Calculated properties

According to DFT (r2SCAN), HfUN$_2$ (space group I4$_1$/amd) has a ΔH$_f$ of -1.7 eV/atom.
At the DFT (r2SCAN) level, MgAg7 (space group Fm-3m) shows a ΔH$_f$ of -0.1 eV/atom.
At the r²SCAN+U level, MgV2O4 (space group I41/a) shows a ΔH$_f$ of -2.7 eV/atom.
At the HSE06+D3 level, WSeS (space group P-3m1) shows a ΔH$_f$ of -0.8 eV/atom.
According to r²SCAN+rVV10, Th5Ge4Se (space group Immm) has a ΔH$_f$ of -1.1 eV/atom.
According to DFT (r2SCAN), Ti4AlC2 (space group Cmcm) has a ΔH$_f$ of -0.7 eV/atom.
According to r²SCAN+U, MoW$_8$Al$_7$O$_{32}$ (space group Cm) has a ΔH$_f$ of -2.6 eV/atom.
At the hybrid DFT (HSE06) level, LaNa$_2$IO$_6$ (space group R-3) shows a ΔH$_f$ of -1.6 eV/atom.
At the DFT (r2SCAN) level, ordered Ta$_{0.875}$Nb$_{0.125}$ (space group I4/mmm) shows a ΔH$_f$ of 0.0 eV/atom.
According to DFT (r2SCAN), β-Ge$_3$N$_4$ (space group P6$_3$/m) (spin-paired calculation) has a ΔH$_f$ of -0.2 eV/atom. As measured, Ge3N4 (phase not stated) has a formation enthalpy of -15.1 kcal/mol (298 K).
According to DFT (r2SCAN), HfC$_2$N$_4$ (space group Pbcn) has a ΔH$_f$ of -0.6 eV/atom.
According to DFT (r2SCAN), Hf6Co16Ge7 (space group Fm-3m) has a ΔH$_f$ of -0.4 eV/atom.